Mo2C (Pbcn), interstitial N, N takes a site of C and pushes that atom out, under 1 bar each of NH3 and H2, if no compound forms / RPBE on rescaled r²SCAN geometries (remark: not checked against measurements; the lowest interstitial has a host atom off its site, which may take a high barrier to reach; in the undisturbed crystal it would dissolve less, bind to vacancies more strongly and perhaps move faster) / log10 of the solubility in N atoms per host atom (100 °C): -20.6 / log10 of the solubility in N atoms per host atom (400 °C): -10.9 / log10 of the solubility in N atoms per host atom (800 °C): -6.2
3/4-ML F-covered GaN(0001) (ML = one F per top Ga), ligand transfer F* + Si(CH3)4 → CH3* + SiF(CH3)3, which hands CH3 to a top Ga atom (originally bonded to 3 N and 3 F), 1.40 nm² supercell / HSE06-D3(BJ)//r²SCAN+rVV10 (remark: r2SCAN+rVV10 missed its lab check on barriers; a higher saddle may lie on the way; a more strongly bound state lies off this path; other bonds change too; the polar slab has an unscreened field) / overall barrier (largest rise from any state to a later one, desorption included): 1.18 eV
H3O⁺-assisted cleavage of the Nb–N bond in NbO(OH)2-NHNbO(OH)2 (a model cluster for the oxidized niobium nitride surface) by HF in water, pathway with the new ligand coordinating to the metal first, 3 additional explicit waters, preformed etchant complex at 1 mol/L / PBE0-D3(BJ)/SMD//B3LYP-D4 (remark: this method missed its lab check; includes the metal's uptake of water; the metal may hold too few waters; forms with a further bridge, which can be much lower, were left out) / Gibbs energy of the first transition state relative to the separated reactants (Nb-F forms and H transfer, 25 °C): -50.2 kJ/mol / Gibbs energy of the second transition state relative to the separated reactants (Nb-N breaks, 25 °C): -72.8 kJ/mol
a free-standing (211) film of 5 cation layers cut from antipolar orthorhombic (Pbca) Hf0.5Zr0.5O2, indexed on a 10.0 × 5.2 × 5.1 Å cell, Hf and Zr in alternate planes, with 3 HF taken up on each face per 90 Å² cell / r²SCAN on r²SCAN+rVV10 geometries (remark: not checked against measurements; sensitive to the arrangement of H) / magnitude of the difference between its faces' vacuum levels: 0.69 eV
Hf(NH3)Cl2* → Hf(HCl)(NH2)Cl* on Hf/N-terminated HfN(100) / harmonic transition-state theory on r²SCAN+rVV10//rev-vdW-DF2 (remark: the same calculation in rev-vdW-DF2 missed its lab check on barriers; only an estimate, as no saddle converged) / log10 of the forward rate constant in s⁻¹ (200 °C): -3.9 / log10 of the forward rate constant in s⁻¹ (300 °C): -0.9 / log10 of the forward rate constant in s⁻¹ (400 °C): 1.2 / log10 of the backward rate constant in s⁻¹ (300 °C): 12.3
formation of [ZnBr2(H2O)2] from [ZnBr(H2O)5]⁺ and Br⁻ in aqueous solution with release of 3 H2O / PBE0-D3(BJ)/SMD//B3LYP-D4 with 12 explicit outer waters (remark: the same calculation in ωB97M-V/SMD missed its lab check; the method's mean absolute error on like measurements is 3.3 log units; a structure keeps a stray imaginary mode) / log10 of the binding constant at 25 °C: 4.4
fluorinated monoclinic HfO2(-111), with 18.3 F per nm², after adding 3.1 HF per nm², one impact of a neutral 25 eV Ar atom, along the normal, straight-in line passing 1.60 Å from F (z = −2.5 Å) and 0.76 Å from F (z = −3.6 Å), z from the top, slab at 0 K, depth convention positive below the host's highest atom / r²SCAN molecular dynamics (remark: one trajectory, not a mean) / distance from the projectile to its nearest atom (at 1.2 fs): 3.38 Å / distance from the projectile to its nearest atom (at 7.1 fs): 2.96 Å / distance from the projectile to its nearest atom (at 13 fs): 2.65 Å / distance from the projectile to its nearest atom (at 18.9 fs): 2.48 Å / distance from the projectile to its nearest atom (at 24.9 fs): 2.50 Å / distance from the projectile to its nearest atom (at 30.8 fs): 2.38 Å
N(ads) on Mo(110) with an existing N(CH3)2 coverage of 4.5 nm⁻², supercell area of 1.12 nm² / rev-vdW-DF2 / shortest bond from adsorbate N to surface Mo: 1.96 Å
reaction Ru(chd)(CO)3* → Ru(cyclo[CH2CHCHCHCHCH])(CO)3* + H* on Al-terminated RuAl(100) precovered with 14.9 Al per nm², 1.61 nm² cell, chd: 1,3-cyclohexadiene / harmonic transition-state theory on optB88-vdW//rev-vdW-DF2 (remark: the same calculation in rev-vdW-DF2 missed its lab check on clean surfaces' barriers; the surface itself rearranges; the layer is metastable; may be too fast, as any rise to the separated fragments isn't counted) / log10 of the forward rate constant in s⁻¹ (200 °C): -1.8 / log10 of the forward rate constant in s⁻¹ (300 °C): 0.9 / log10 of the forward rate constant in s⁻¹ (400 °C): 2.9
c-boron nitride, native B interstitial, μ_tot(q = +1) = 0 μB, μ_tot(q = 0) = 1 μB, q = +1 in a metastable atomic configuration / r²SCAN (remark: such values missed their lab check) / relaxation energy (charge +1, from the geometry of charge 0): 0.76 eV / relaxation energy (charge 0, from the geometry of charge +1): 2.43 eV
bare Ge(100), with buckled dimers (p(2×2)), C atom (in C4H10AlO; bonded to H, O and 2 C) of the adsorbed product of the step AlMe2(OiPr) → AlMe(OiPr)* + Me*, coverage 0.78 per nm² / r²SCAN ΔSCF on r²SCAN+rVV10 geometries (remark: not checked against measurements; the product may have lower forms; less sure, as electrons probably drifted into a level that the hole pulls down) / core-level C 1s binding-energy shift (relative to C bonded to H, O and 2 C in gaseous AlMe2(OiPr)): -0.15 eV / final-state (screening) part of the C 1s shift (relative to C bonded to H, O and 2 C in gaseous AlMe2(OiPr)): -1.75 eV
rutile germanium dioxide, substitutional Ag on the Ge site, charge -1, spin 1, about D2h symmetry, nucleus: O with 2 Ge at 1.82 to 1.84 Å and 1 Ag at 2.06 Å, 2.06 Å from the atom with the most spin, mean of 4 alike / r²SCAN on HSE06 geometries (remark: in a test radical the isotropic part was over 25% off the all-electron value) / isotropic ¹⁷O hyperfine coupling a: -43.2 MHz / axial ¹⁷O hyperfine coupling b (A∥ = a + 2b): -15.2 MHz
the gas-phase reaction Ru(dmpd)2 + Si(OH)(NH2)3 → Ru(OSi(NH2)3)(dmpd) + Hdmpd, second reactant: a molecular model of a silanol on nitride; surface modeled: silicon nitride; Hdmpd: 2,4-dimethyl-1,3-pentadiene, dmpd: 2,4-dimethylpentadienyl / ωB97X-D3(BJ) / Ru-C distance (reacting bond in the first reactant): 2.15 Å / Ru-C Mayer bond order (reacting bond in the first reactant): 2.79 / Hirshfeld charge on the Ru in the first reactant: 0.38 e / H-O distance (reacting bond in the second reactant): 0.96 Å / H-O Mayer bond order (reacting bond in the second reactant): 0.94
niobium (Im-3m, No. 229), Nb-site Al impurity at the edge dislocation (b = 1/2⟨111⟩), b = 1/2⟨111⟩, line direction ⟨112⟩, slip plane (110), defect spacing of 8.0 Å along the line / GGA-PBEsol (remark: the same calculation in r2SCAN missed its lab check in other metals) / binding energy to the dislocation (positive if they attract): 0.28 eV
amorphous In-Zn mixed oxide with a molar In-to-Zn ratio of 1:3, O atom (bonded to 4 Zn; 3.26 Å from the defect) (the higher in coupling of 2 such) at an O vacancy with one H 3.5 Å away (charge -1; as H on metal; the missing O was bonded to 1 In and 3 Zn; the metals nearest to the vacant site are Zn at 1.5 Å, Zn at 2.0 Å, Zn at 2.1 Å, In at 2.1 Å and In at 3.5 Å) / r²SCAN (remark: such values missed their lab check; a learned potential made the glass; it may ionize in a larger cell; metals trap two of the electrons, and in HSE06 such forms are almost never as stable as charge +1) / quadrupole coupling C_Q of ¹⁷O: 1.76 MHz / field-gradient asymmetry η: 0.40
bixbyite indium oxide (Ia-3, No. 206), substitutional As on the O site, charge +2, spin 1/2, about C1 symmetry, nucleus: O with 4 In at 2.12 to 2.25 Å, 2.95 Å from the atom with the most spin / r²SCAN on HSE06 geometries (remark: this charge is never the stable one) / quadrupole coupling eQVzz/h of ¹⁷O: 1.98 MHz / net spin on the atom (in its Voronoi cell): 0.061 electrons